First-principles data

1. InSb-IV [Cmcm]: vdW-DF2 DOS within ~0.4 eV of EF 0.370 states/eV per atom